First-principles data

hydrogen-terminated silicon (110) with one Si-H bond per top-layer atom, etch step (*Si)(*SiH)2SiH + H2O(g) + H2O(g) → (*Si)(*SiH)SiH(OH) + *SiH2 + H2O(g) (H2O breaking the Si-Si chain bond, with a second H2O as the proton's relay), A<sub>cell</sub> = 1.25 nm²
functional: HSE06-D3(BJ)//r2SCAN+rVV10
remark: r2SCAN+rVV10 missed its lab check on barriers; a lower path may exist
ΔE‡ relative to the adsorbed reactants: 1.95 eV
transition-state energy minus the sum of the isolated reactant energies: 1.47 eV
ΔE‡_rev (adsorbed products → TS): 1.47 eV

Si<sub>0.5</sub>Ge<sub>0.5</sub>(100)-2×1 capped with one H per dimer atom, etch step (*Si)2(*SiH)GeF + HF(g) + H2O(g) → (*Si)(*SiH)GeF2 + *SiH + H2O(g) (HF breaking the Ge-Si back bond, with H2O as the proton's relay), site with one Ge atom initially bonded to one F (1.76 Å) and three Si (2.40, 2.41, 2.45 Å), 1.22 nm² surface cell
functional: HSE06-D3(BJ)//r2SCAN+rVV10
remark: r2SCAN+rVV10 missed its lab check on barriers; one random arrangement of the alloy; other bonds change too
intrinsic barrier from the adsorbed state: 1.97 eV
relative energy of the transition state, with the separated reactants as zero: 1.03 eV
barrier for the reverse step, starting from the adsorbed products: 1.27 eV

amorphous MoO<sub>3</sub> with an OH density of 4.1 nm⁻², as a model of native Mo oxide, reaction O-H* + Ru(dmpd)2 → O-Ru(dmpd)* + Hdmpd (Ru(dmpd)2 = bis(2,4-dimethylpentadienyl)ruthenium), in-plane cell area 1.46 nm²
functional: rev-vdW-DF2//r2SCAN+rVV10
remark: r2SCAN+rVV10 missed its lab check on barriers; a structure isn't fully relaxed; from a constrained structure, not a true saddle; includes a surface proton's move; its electronic state is in doubt; one patch of a glass that a learned potential made
transition-state energy relative to the adsorbed state: 1.35 eV

bare wurtzite ZnO(10-10), ligand transfer O* + NbCl5 → O-NbCl4* + Cl*, which hands Cl to a top Zn atom (originally bonded to 3 O), 1.34 nm² cell
functional: HSE06-D3(BJ)//r2SCAN+rVV10
remark: not checked against measurements; a higher saddle may lie on the way
intrinsic barrier from the adsorbed state: 0.18 eV
relative energy of the transition state, with the separated reactants as zero: -3.95 eV
reverse reaction barrier: 0.41 eV

amorphous HfO<sub>2</sub> (6.7 OH nm⁻²) with co-adsorbed MoOCl<sub>3</sub> and Cl from MoOCl<sub>4</sub> dissociation, reaction MoOCl3* + H2 → MoHOCl2* + HCl, in-plane cell area 1.19 nm²
functional: r2SCAN+rVV10
remark: not checked against measurements; a lower path may exist; one patch of a glass that a learned potential made; the precursor's own reaction is doubtful; the reference surface relaxed to a lower form
transition-state energy relative to the adsorbed state: 1.21 eV
transition-state level, with the zero of energy at the separated reactants: 1.18 eV

amorphous SiO<sub>2</sub> surface with 4.1 F atoms per nm², reaction HfCp(NMe2)3 → Hf(C5H5)(NMe2)2* + NMe2* (opening one of the surface's Si-O bonds; HfCp(NMe2)3 = (cyclopentadienyl)tris(dimethylamido)hafnium), in-plane cell area 1.45 nm²
functional: HSE06-D3(BJ)//r2SCAN+rVV10
remark: r2SCAN+rVV10 missed its lab check on barriers; one patch of a glass that a learned potential made; the slab has a lower form
transition-state energy relative to the adsorbed state: 0.00 eV
transition-state level, with the zero of energy at the separated reactants: -0.90 eV

Rh(111) with 1.0×10¹⁴ cm⁻² Cl adsorbed on the terrace, etch step *RhCl + *Cl → RhCl2(g) (the Rh is an adatom, and takes Cl from the terrace), 0.99 nm² slab cell
functional: r2SCAN+rVV10
remark: not checked against measurements; a higher saddle may lie on the way; r2SCAN+rVV10's magnetism here may be an artefact
activation energy E<sub>a</sub>: 0.10 eV
barrier for the reverse step, starting from the adsorbed products: 0.30 eV

H-covered Ge<sub>0.875</sub>Sn<sub>0.125</sub>(001)-2×1, coherently strained to Ge (−1.9% in-plane strain), reaction H* + H* → H2(g) (recombinative desorption) at neighbouring atoms of two dimers in one row (Ge-H and Ge-H), in-plane supercell area 2.56 nm²
functional: RPBE//r2SCAN+rVV10
remark: r2SCAN+rVV10 missed its lab check on barriers; one random arrangement of the alloy
reaction barrier: 1.13 eV
ΔE‡_rev (adsorbed products): 0.23 eV

β-Si<sub>3</sub>N<sub>4</sub>(0001) surface with 6.0 NH<sub>2</sub> groups and 6.0 NH groups per nm², etch step (*N)2(*NH)Si(OH) + HF(g) → (*N)2SiF(OH)···*NH2 (HF adding across the Si-N back bond (to *NH)), A<sub>cell</sub> = 1.50 nm²
functional: r2SCAN+rVV10
remark: this method missed its lab check on barriers; a higher saddle may lie on the way
ΔE‡ relative to the adsorbed reactants: 1.26 eV
transition-state energy minus the sum of the isolated reactant energies: 0.53 eV
E<sub>a</sub>,rev: 0.20 eV

AlN (000-1) face covered with adsorbed hydrogen, reaction Ga(C2H5)3(g) + H* → Ga(C2H5)2* + C2H6(g) (exchange with a surface group; the molecule's C atom bonds to the surface group's H atom, and the rest of the molecule stays on the surface) at a surface N atom, 0.75 ML H coverage, 1.00 nm² surface cell
functional: rev-vdW-DF2//r2SCAN+rVV10
remark: not checked against measurements
forward reaction barrier from the adsorbed state: 1.13 eV
ΔE‡ measured from the infinitely separated reactants: -0.43 eV
ΔE‡_rev (adsorbed products): 0.90 eV

otherwise clean GaAs(111)A-2×2, reaction CH3* + H* → CH4(g) (recombinative desorption) at two bonded surface atoms (Ga-CH3 and As-H), 1.66 nm² cell
functional: ωB97M-V//r2SCAN+rVV10
remark: r2SCAN+rVV10 missed its lab check on barriers; a higher saddle may lie on the way
reaction barrier: 1.76 eV
ΔE‡_rev (adsorbed products): 2.33 eV

Cu2O(100) with 5.6 bridging OH per nm² (a model of copper's native oxide), reaction RuCp2 → C10H9Ru* + H* (by C-H scission, and then H2O leaves to the gas, taking the surface's OH with it; RuCp2 = bis(cyclopentadienyl)ruthenium), 1.43 nm² cell
functional: optB88-vdW//r2SCAN+rVV10
remark: r2SCAN+rVV10 missed its lab check on barriers; a lower path may exist
transition-state energy relative to the adsorbed state: 1.58 eV
transition-state level, with the zero of energy at the separated reactants: 0.72 eV